DFT results

- SnGeSi2O8 (#35): DFT-PBE length of lattice vector a 6.205 Å, unit-cell parameter b 6.349 Å, length of lattice vector c 5.807 Å
- Hf2TiZrS8 (#10): PBE+D3(BJ) (remark: doubtful) electron effective mass 0.59 mₑ
- Ba3SrNb2O9 (P-3m1), Ta substituting for Nb, 1 in 4: DFT-PBE substitution energy -0.53 eV
- Sn3CSi12 (#119): DFT-PBE (remark: doubtful: it includes the strain energy of another functional's geometry) mixing enthalpy with respect to P-4m2 SnSi3 and P-4m2 CSi3 121.0 meV atom⁻¹
- Ce2SiGe (#31): MACE-MPA-0 (machine-learned potential) (remark: without LO-TO splitting) highest optical phonon frequency at Γ 219 cm⁻¹
- ScAlN2 (P4/mmm), (110) surface, 8.7 Å film: DFT-PBE γ_surf 0.98 J/m²
- ScInAl2O6 (#146): DFT (LDA) mean atomic volume 10.1 Å^3/atom
- In3AlGaAs5 (Cm): DFT-PBEsol mean atomic volume 25.8 Å^3/atom
- TiCrSb2 (11-20) (#164), 4.0 Å slab: DFT-PBEsol work function 4.92 eV
- Pb4SiGe (101) (#123), 4.1 Å slab: PW91 (remark: doubtful: it includes the strain energy of another functional's geometry) γ_surf 0.41 J/m²
- AuCuSnBi (P3m1): PET-OMat-S (machine-learned potential) C44 18.20 GPa
- Y2BiO2 (I4/mmm), (101) surface, 7.4 Å film: DFT-PBEsol work function 2.77 eV
- MgBC (11-20) (#187), 4.3 Å slab: PBE+D3(BJ) near-Fermi-level density of states (DOS, window half-width ≈ 0.2 eV) 0.161 states/eV per atom
- MgHgSeTe (#160): PET-OMat-S (machine-learned potential) ΔHf -0.62 eV atom⁻¹
- YIn2Cu3O6 (#12): MACE-MPA-0 (machine-learned potential) mean atomic volume 15.0 Å^3/atom
- InAl4P3As2 (010) (#8), 8.0 Å slab: DFT-PBE electron affinity 4.15 eV